When the aqueous [Co(C3H2O4)(H2O)4]⁺ ion (octahedral, singlet, ligand bound by 2 carboxyl O; ligand, in any protonation state: malonate) is calculated with ωB97M-V/SMD//B3LYP-D4 with no outer waters, the Wiberg bond index between Co and the carboxyl O of the ligand is 0.47, the smallest Co–O(water) Wiberg bond index (WBI) is 0.28 and the highest Wiberg bond index (WBI) between Co and a coordinated water molecule is 0.34.

When [Co(C4H4O5)(H2O)3] in aqueous solution (octahedral, quartet, ligand bound by 1 alcohol OH and 2 carboxyl O, protonated at coordinated alcohol O; ligand, in any protonation state: L-malate) is calculated with ωB97M-V/SMD//B3LYP-D4 with no outer waters, the Wiberg bond index between Co and the carboxyl O of the ligand is 0.20, the Wiberg bond order from Co to the ligand's alcohol OH is 0.13, the smallest Co–O(water) Wiberg bond index (WBI) is 0.13 and the highest Wiberg bond index (WBI) between Co and a coordinated water molecule is 0.16.

When [Co(C4H2O4)(H2O)5] in aqueous solution (octahedral, quartet, ligand bound by 1 carboxyl O; ligand, in any protonation state: maleate) is calculated with ωB97M-V/SMD//B3LYP-D4 with no outer waters, the Wiberg bond index between Co and the carboxyl O of the ligand is 0.20, the smallest Co–O(water) Wiberg bond index (WBI) is 0.15 and the highest Wiberg bond index (WBI) between Co and a coordinated water molecule is 0.16.

When the aqueous [Co(C3H3O4)(H2O)5]⁺ ion (octahedral, quartet, ligand bound by 1 carboxyl O, protonated at carboxyl O; ligand, in any protonation state: malonate) is calculated with ωB97M-V/SMD//B3LYP-D4 with no outer waters, the Wiberg bond index between Co and the carboxyl O of the ligand is 0.18, the smallest Co–O(water) Wiberg bond index (WBI) is 0.15 and the highest Wiberg bond index (WBI) between Co and a coordinated water molecule is 0.17.